| Compound | Space group | System | Method | Remark | Result |
|---|---|---|---|---|---|
| Cr3 O1 | P-31c, no. 163 | +2.4% uniaxial strain along [0001] | PBE | - | density of electronic states g(E) within roughly 0.4 eV on either side of the Fermi level 1.157 states/eV per atom |
| As2 Ga2 In1 P1 | P3m1, no. 156 | +3% uniaxial strain along [11-20] | HSE06 | doubtful: the step to a band edge, which was taken from another method's bands, may not hold here | calculated electronic band gap 0.21 eV |
| Hf3 O8 Zr1 | C2/c, no. 15 | - | HSE03 | - | calculated electronic band gap 5.76 eV |
| CdSTe4 | Pmn21 | - | PBEsol | - | density 5.877 g/cm^3; average nearest-neighbor distance 2.699 Å; a-axis length 8.567 Å; b-axis lattice constant 7.863 Å; lattice constant c 5.494 Å; avg. 1NN shell distance (Te site) 2.752 Å |